compound & system & functional & H-C distance at the transition state (a bond that the reaction forms) [Å] & Si-O distance at the transition state (a bond that the reaction forms) [Å] & O-H distance at the transition state (a bond that the reaction breaks) [Å] & Si-C distance at the transition state (a bond that the reaction breaks) [Å] & lower bound on the transition state's imaginary frequency [cm-1] \\
\hline
α-cristobalite SiO2(101) with 4.9 single silanols per nm² & reaction O-SiPh(OMe)2* + H2O → O-Si(OH)(OMe)2* + C6H6 (co-reactant's ligand exchange; following O-H* + SiPh(OMe)3 → O-SiPh(OMe)2* + MeOH; the grafted Si is bonded to one O of the surface), 1.63 nm² cell & r2SCAN+rVV10 & 1.29 & 1.85 & 1.32 & 2.08 & 914 \\